DFT results

Calculations on Hf2ZrTaSi2 in Fmm2 with TM yield an E_f of -0.82 eV/atom.